DFT results

Task: estimate the hybrid DFT (HSE06) result for an O vacancy with 2 Al in place of Hf and Zr beside it near the interface of orthorhombic Hf0.5Zr0.5O2(100) on amorphous SiO2 (0.3 Å beyond interface 1, inside orthorhombic Hf0.5Zr0.5O2) (remark: one site in one model; a metastable level; this method missed its lab check).
Answer: transition level above valence band of orthorhombic Hf0.5Zr0.5O2 (+2/+1) 1.90 eV, transition level above valence band of orthorhombic Hf0.5Zr0.5O2 (+1/0) 1.17 eV and transition level above valence band of orthorhombic Hf0.5Zr0.5O2 (-1/-2) 3.34 eV